Simulation summary

r2SCAN+rVV10 run on P63/mmc Mg(0001) on R-3 Zn2SiO4(11-20) finished: shortest nearest-neighbour distance across the interface = 2.00 Å, interface dipole potential step ΔV = -1.69 eV
r2SCAN+rVV10 run on Nb (100)/CaO (100) finished: shortest nearest-neighbour distance across the interface = 2.21 Å, interface dipole potential step ΔV = 2.96 eV
r2SCAN+rVV10 run on Cd (0001)/cubic HfO2 (111) finished: shortest nearest-neighbour distance across the interface = 2.59 Å, interface dipole potential step ΔV = 0.340 eV
r2SCAN+rVV10 run on V3Si (110)/trigonal Si3N4 (10-10) finished: shortest nearest-neighbour distance across the interface = 1.90 Å, interface dipole potential step ΔV = -0.267 eV
r2SCAN+rVV10 run on NiSb (10-11)/Cu2SiSe3 (010) finished: shortest nearest-neighbour distance across the interface = 2.24 Å, interface dipole potential step ΔV = -0.332 eV
r2SCAN+rVV10 run on Rb2Se (110)/Pb2ZrTiO6 (100) [perovskite (110)] finished: shortest nearest-neighbour distance across the interface = 2.65 Å
r2SCAN+rVV10 run on I4/mmm VNi3(101) on R-3m KBiS2(10-14) finished: shortest nearest-neighbour distance across the interface = 2.12 Å, interface dipole potential step ΔV = 2.03 eV
r2SCAN+rVV10 run on ZrW2 (111)/MgB9N (0001) finished: shortest nearest-neighbour distance across the interface = 2.31 Å, interface dipole potential step ΔV = -0.850 eV
r2SCAN+rVV10 run on δ-NbN (100)/Si2CN4 (100) finished: shortest nearest-neighbour distance across the interface = 1.78 Å, interface dipole potential step ΔV = -2.00 eV
r2SCAN+rVV10 run on Pd3Sn (111)/SrTe (100) finished: shortest nearest-neighbour distance across the interface = 2.76 Å, interface dipole potential step ΔV = 1.55 eV
r2SCAN+rVV10 run on Al (100)/BaZnF4 (010) finished: shortest nearest-neighbour distance across the interface = 2.02 Å, interface dipole potential step ΔV = 1.62 eV
r2SCAN+rVV10 run on Ag (111)/BiGaO3 (100) finished: shortest nearest-neighbour distance across the interface = 2.29 Å, interface dipole potential step ΔV = 0.671 eV
r2SCAN+rVV10 run on Ni2Si (100)/Y2SiO5 (20-1) finished: shortest nearest-neighbour distance across the interface = 1.73 Å, interface dipole potential step ΔV = 1.60 eV
r2SCAN+rVV10 run on Pt3Ge (112)/YPtSb (110) finished: shortest nearest-neighbour distance across the interface = 2.38 Å, interface dipole potential step ΔV = 1.48 eV
r2SCAN+rVV10 run on SnO2 (110)/SiC2N4 (100), lattice match 2 finished: shortest nearest-neighbour distance across the interface = 1.65 Å
r2SCAN+rVV10 run on SrO2 (001)/cubic C (100) finished: shortest nearest-neighbour distance across the interface = 1.28 Å, interface dipole potential step ΔV = 0.0703 eV